Calculated properties

1. monoclinic HfO2 in P21/c, Lu on Hf's site next to Sc on Hf's site, charge -1, spin 1/2, about C1 symmetry, nucleus: Lu with 7 O at 2.14 to 2.33 Å, part of the defect, 2.24 Å from the atom with the most spin: DD-PBE0 on HSE06 geometries (remark: this charge is never the stable one) ∫(ρ↑ − ρ↓) dV over the atom's Voronoi cell -0.001 electrons